DFT results

GGA-PBEsol run on Cr3Mo3Ge2 in R32, 1 + 1 superlattice finished: V/N = 13.3 Å^3/atom